Within BEEF-vdW, trigonal MoSTe [P3m1] (with the lattice vectors of TiSTe) (remark: doubtful) is found to have a density of states N(E) averaged over approximately EF ± 0.2 eV of 0.431 states/eV per atom.
Ba2PtAl [R3m] was studied in rev-vdW-DF2, where its density of states N(E) averaged over approximately EF ± 0.2 eV equals 1.034 states/eV per atom and its mean Fermi speed equals 2.994 10⁵ m/s.
Within MS1, Hf2VS2Se4 [P3m1] (on the lattice of Hf2TaS2Se4) is found to have a density of states N(E) averaged over approximately EF ± 0.2 eV of 0.217 states/eV per atom, a spin polarization near EF of 70.72 % and a max. atomic spin moment ms of 1.470 μB.
Within r²SCAN, tetragonal Hf5Ni3 [P4/mmm] (with the lattice vectors of Ti5Ni3) is found to have a density of states N(E) averaged over approximately EF ± 0.2 eV of 0.753 states/eV per atom.
Within r²SCAN, tetragonal Pt5NiPdSi2 [I-4m2] (biaxial ε∥ = -0.5%, (001) plane) is found to have a density of states N(E) averaged over approximately EF ± 0.2 eV of 0.620 states/eV per atom, an E_strain of 0.516 meV atom⁻¹ and an average in-plane stress (tensile positive) of -1.183 GPa.
full-Heusler MnNi2Sb was studied in LDA (VWN), where its density of states N(E) averaged over approximately EF ± 0.2 eV equals 0.556 states/eV per atom, its mean Fermi speed equals 4.519 10⁵ m/s, its spin polarization near EF equals -8.87 % and its max. atomic spin moment ms equals 3.404 μB.
cubic IrAl2 [Fm-3m] (+2% strain along [111], no Poisson relaxation) was studied in r2SCAN-L, where its density of states N(E) averaged over approximately EF ± 0.2 eV equals 0.429 states/eV per atom, its mean Fermi speed equals 8.324 10⁵ m/s, its E_strain equals 3.745 meV atom⁻¹ and its uniaxial stress (tension positive) equals 3.949 GPa.
Within PBEsol, rhombohedral NiCo3Ge3Si [R3] is found to have a density of states N(E) averaged over approximately EF ± 0.2 eV of 0.432 states/eV per atom.